Simulation summary

According to SevenNet-l3i5 (machine-learned potential), rhombohedral LaScIn₂O₆ (R-3) has an elastic stiffness coefficient c44 of 39.12 GPa, a Poisson's ratio (Hill) of 0.306, an isotropic aggregate VP of 5.760 km s⁻¹, a shear sound speed (polycrystalline) of 3.044 km s⁻¹ and an elastic Debye temperature θD of 406.5 K.

According to r²SCAN, rhombohedral In₂Ga₃P₂Sb₃ (R3m) (remark: doubtful) has a κL along the c axis at 300 K of 6.822 W/mK.

At the r2SCAN+rVV10 level, infinite-layer LaNiO₂ shows a magnetic moment of 0.23 μB per atom.

At the r²SCAN level, orthorhombic ZrNb₃Ti₄Ge₄ (Amm2) shows a volume per atom of 16.8 Å³/atom.

At the GGA-PBEsol level, rhombohedral InAl₃As₂Sb₂ (R3m) (+3% biaxial (0001) strain at constant perpendicular cell length) shows a calculated lowest direct band-gap energy E_dir of 0.245 eV.

At the r²SCAN level, Cu2CdSnS2Se2 (C2) shows a lattice parameter along the a axis of 12.51 Å, a b-axis length of 5.707 Å, a c-axis lattice parameter of 5.722 Å, a ρ_calc of 5.281 g/cm³, an avg. NN distance rNN of 2.381 Å and a β (conventional cell) of 116.7 deg.

At the r²SCAN level, tetragonal TaTiRu₆ (P4/mmm) shows a DOS near EF (about ±0.2 eV) of 1.135 states/eV per atom.

At the HSE level, orthorhombic Cs₂ZnCl₂F₃ (Cmmm) shows a shear sound speed (polycrystalline) of 1.705 km s⁻¹ and an elastic Debye temperature θD of 197.0 K.

At the DD-RSH-CAM+SOC level, Ca4N2ClI (R-3m) (+1.2% biaxial strain in the (11-20) plane) shows a calculated lowest direct band-gap energy E_dir of 3.644 eV.

According to PET-OMat-S (machine-learned potential), hexagonal LaGaAl (P6₃/mmc) has an elastic stiffness coefficient c44 of 54.24 GPa, a Poisson's ratio (Hill) of 0.193, an isotropic aggregate VP of 4.912 km s⁻¹, a shear sound speed (polycrystalline) of 3.030 km s⁻¹ and an elastic Debye temperature θD of 342.0 K.

According to GGA-PBEsol, rhombohedral In₄Ga₃P₃As₄ (R3m) has a lowest zone-center optical phonon frequency (negative if imaginary) of 29.11 cm-1.

According to BEEF-vdW, cubic LiInCu₄ (F-43m) has a heat of formation of -0.08 eV atom⁻¹.

According to GGA-PBEsol, CsVTe2 (C2/c) has a heat of formation of -0.55 eV atom⁻¹.

At the HSE06+BSE level, InGaO₃ II shows a real part of the complex refractive index at 589 nm with excitonic effects of 2.112.

According to GGA-PBEsol, hexagonal SrMg₂Ag₃ (P6/mmm) (remark: without LO-TO splitting) has a highest phonon wavenumber at q = 0 (without LO–TO splitting) of 260 cm-1.

At the optB86b-vdW level, rhombohedral Sb₂S₂Se (R-3m) ((0001)-plane biaxial strain: -1.5%) (remark: doubtful) shows a strain energy per atom of 3.641 meV/atom.

At the PET-OMat-S (machine-learned potential) level, hexagonal AgCuNi₂O₄ (P-6m2) shows a volume per atom of 11.5 Å³/atom.

At the r²SCAN level, trigonal Cs₄Sn₃PbSb₄ (P3m1) shows a lowest zone-center optical phonon frequency (negative if imaginary) of 32.61 cm-1.

According to GGA-PBEsol, NbRuNiAl (I-4m2) has an elastic Debye temperature θD of 393.0 K.

According to GGA-PBEsol, tetragonal BaPtTe (I4₁md) has a volume per atom of 28.1 Å³/atom.

At the r²SCAN level, tetragonal CsRbGeBr₄ (I4mm) ((110)-plane biaxial strain: -2%) shows a lattice parameter along the a axis of 5.476 Å, a c-axis lattice parameter of 17.32 Å, a ρ_calc of 3.907 g/cm³, an avg. NN distance rNN of 2.950 Å, a shortest center-to-vertex distance in the Br coordination polyhedron of 2.706 Å and a maximum distance from Br to its first-shell neighbors of 2.893 Å.

According to r²SCAN, monoclinic Fe₅Ga (C2/m) (+2.4% uniaxial deformation along [010], cell otherwise fixed) has a magnetic moment of 2.13 μB per atom.

According to AM05, orthorhombic Ti₂MoSn (Cmcm) has a DOS near EF (about ±0.2 eV) of 0.449 states/eV per atom.

According to MS-PBEl, rhombohedral FeHfF₆ (R-3m) (remark: doubtful: it includes the strain energy of another functional's geometry) has a heat of formation of -3.04 eV atom⁻¹.

At the HISS level, triclinic Mg₃Hf₄Zr₂ (P-1) (external pressure of 1 GPa) shows a calculated electronic band gap of 0.00 eV.

At the DD-r2SCANH level, rhombohedral BeMg₄SSe₄ (R3m) shows a calculated electronic band gap of 4.51 eV.

At the GLLB-SC level, tetragonal ordered CdS₀.₅Se₀.₅ (P-4m2) (+4.5% biaxial (110) strain at constant perpendicular cell length) shows a calculated electronic band gap of 1.41 eV.

At the GGA-PBEsol level, In2PSb (Pmc21) shows a B0 of 53 GPa.

According to PBEsol+SOC, tetragonal Pt₃Ni₂Au (P4/mmm) has a magnetic moment of 0.30 μB per atom.

According to GGA-PBEsol, cubic TiCu₃ (Pm-3m) has a lowest zone-center optical phonon frequency (negative if imaginary) of 139.6 cm-1.

At the r²SCAN level, rhombohedral ordered Cd₀.₄Hg₀.₆S (R3m) shows a ρ_calc of 6.359 g/cm³, an avg. NN distance rNN of 2.555 Å, a lattice parameter along the a axis of 4.181 Å, a c-axis lattice parameter of 51.07 Å and an avg. NN distance at the S site (4 neighbors) of 2.558 Å.

According to r²SCAN, BaNi2Si2O7 (I4/mmm) (remark: not the ground state) has a volume per atom of 9.9 Å³/atom.